Task: estimate the DFT (r2SCAN) result for Mo in Im3̄m, #229 (under (123)[111̄] shear, all other stress components relaxed).
Answer: normal strain εn across the shear plane at γ = 21% 4.9 %, normal strain εn across the shear plane at γ = 24.5% 5.7 %, normal strain εn across the shear plane at γ = 26.2% 6.0 % and normal strain εn across the shear plane at γ = 28% 6.3 %

Q: What does DFT (r2SCAN) give for Si3N4 in P63/m (β-Si3N4-type structure, in biaxial tension in (11-20), equal strains in the plane, free along its normal)?
A: The perpendicular strain ε⊥ at an in-plane biaxial strain of 12% is -8.4 %, the perpendicular strain ε⊥ at an in-plane biaxial strain of 14% is -9.9 % and the perpendicular strain ε⊥ at an in-plane biaxial strain of 16% is -11.5 %.

Q: What does DFT (r2SCAN) give for TiN in Fm3̄m, #225 ((110) biaxial tension, equal in-plane strains, zero out-of-plane normal stress) (remark: run without spin, though a magnetic state lies lower at the highest stress)?
A: The perpendicular strain ε⊥ at an in-plane biaxial strain of 0.8% is -0.5 %, the perpendicular strain ε⊥ at an in-plane biaxial strain of 2% is -1.1 %, the perpendicular strain ε⊥ at an in-plane biaxial strain of 4% is -2.1 %, the perpendicular strain ε⊥ at an in-plane biaxial strain of 6% is -3.1 % and the perpendicular strain ε⊥ at an in-plane biaxial strain of 8% is -3.8 %.

Task: estimate the DFT (r2SCAN) result for ZnO in P63mc (wurtzite structure, in shear on (11-20) along [0001], other stresses relaxed).
Answer: normal strain εn across the shear plane at γ = 21% -3.1 % and normal strain εn across the shear plane at γ = 24.5% -4.5 %

Task: estimate the DFT (r2SCAN) result for a periodically ordered alloy containing 1 Sb_As per 8 As lattice sites in GaAs in F4̄3m, #216 (F4̄3m Ga₈As₇Sb cell, zero net charge, (111)[112̄] shear deformation with all other strains free to relax).
Answer: normal strain εn across the shear plane at γ = 21% 0.2 %, normal strain εn across the shear plane at γ = 24.5% 0.1 %, normal strain εn across the shear plane at γ = 28% -0.1 %, normal strain εn across the shear plane at γ = 31.5% -0.4 %, normal strain εn across the shear plane at γ = 35% -0.7 % and normal strain εn across the shear plane at γ = 38.5% -1.0 %

Q: What does DFT (r2SCAN) give for Pt in Fm3̄m, #225 (under (111)[112̄] shear, all other stress components relaxed) (remark: a lower, probably false magnetic state was set aside; run without spin, though a magnetic state lies lower at the highest stress)?
A: The normal strain εn across the shear plane at γ = 1.4% is 0.1 %, the normal strain εn across the shear plane at γ = 2.4% is 0.2 %, the normal strain εn across the shear plane at γ = 3% is 0.4 %, the normal strain εn across the shear plane at γ = 3.5% is 0.5 %, the normal strain εn across the shear plane at γ = 4.4% is 0.7 % and the normal strain εn across the shear plane at γ = 5.2% is 1.0 %.

Q: What does DFT (r2SCAN) give for WSi₂ in I4/mmm, #139 (C11b phase, pure shear stress on the (001) plane in the [100] direction) (remark: past the first instability in r2SCAN)?
A: The normal strain εn across the shear plane at γ = 24.5% is 3.0 %, the normal strain εn across the shear plane at γ = 26.2% is 4.0 % and the normal strain εn across the shear plane at γ = 28% is 5.9 %.

Q: What does DFT (r2SCAN) give for an ordered alloy with P on 1 of 8 N sites in AlN in P63mc (wurtzite structure, neutral Al8N7P cell of symmetry P3m1, in shear on (10-10) along [-12-10], other stresses relaxed)?
A: The normal strain εn across the shear plane at γ = 1.4% is 0.0 %, the normal strain εn across the shear plane at γ = 3.5% is 0.1 %, the normal strain εn across the shear plane at γ = 7% is 0.4 %, the normal strain εn across the shear plane at γ = 10.5% is 0.9 %, the normal strain εn across the shear plane at γ = 14% is 1.5 % and the normal strain εn across the shear plane at γ = 17.5% is 2.2 %.